DFT results

Within r²SCAN+rVV10, the added Ir atom (originally bonded to 3 Ir) carrying 1 hfac on adatom-bearing Ir(111) (1.59 nm² cell) is found to have a Bader charge of the Ir atom of 0.51 e, a Σq_Bader over the ligands of -0.60 e, an outward displacement Δz of the iridium atom of -0.05 angstrom, a bond length from the Ir atom to its nearest bonded surface atom of 2.46 angstrom and a residual coordination number of the Ir atom to the surface of 3.